First-principles data

We ran vdW-DF-cx on Th3Se3H3IBr2 [Cm] (remark: doubtful: it includes the strain energy of another functional's geometry) and found that its E_form is -1.48 eV atom⁻¹.

We ran PET-OMat-S (machine-learned potential) on Hf2V3Pt [R-3m] and found that its E_form is -0.45 eV atom⁻¹.

When BaSr2In4O9 [R32] is calculated with PBEsol, the E_form is -2.06 eV atom⁻¹.

We ran PBEsol on Y2Cu3Al [Cm] and found that its E_form is -0.32 eV atom⁻¹.

We ran r2SCAN+D3(BJ) on GaN [P4_2/mnm] (remark: doubtful: it includes the strain energy of another functional's geometry) and found that its E_form is -0.59 eV atom⁻¹. Measurements on GaN (P63mc) find a formation enthalpy of -37.7 kcal/mol, or -0.817 eV/atom (N2 equilibrium pressure).

When RbCsSc2Te4 [P-6m2] is calculated with LDA, the E_form is -1.32 eV atom⁻¹.

We ran BLYP on Sr2PtPd3 [R-3m] (remark: doubtful: it includes the strain energy of another functional's geometry) and found that its E_form is -0.78 eV atom⁻¹.

We ran r2SCAN on RuPdGa2 [Fm-3m] and found that its E_form is -0.45 eV atom⁻¹.

We ran LDA on Sr2AuO2Br [R-3m] (remark: doubtful: it includes the strain energy of another functional's geometry) and found that its E_form is -2.27 eV atom⁻¹.

When Ga3AlN3P [R3m] is calculated with optB88-vdW (remark: doubtful: it includes the strain energy of another functional's geometry), the E_form is -0.57 eV atom⁻¹.

We ran r2SCAN+D3(BJ) on Cd2Al2S2Se3 [P-3m1] and found that its E_form is -0.94 eV atom⁻¹.

We ran PBEsol on GePbN2O [Cm] and found that its E_form is 0.06 eV atom⁻¹.

When half-Heusler ScRhTe is calculated with RPA@r2SCAN, the E_form is -1.13 eV atom⁻¹.

We ran LDA on CoCrN2 [P6_3mc] (remark: doubtful: it includes the strain energy of another functional's geometry) and found that its E_form is -0.73 eV atom⁻¹.

When TiTaPd2Si2 [Amm2] is calculated with PBEsol, the E_form is -0.44 eV atom⁻¹.

We ran PET-OMAD-S (machine-learned potential) on ScZr2PdCu2Al3 [Amm2] and found that its E_form is -0.57 eV atom⁻¹.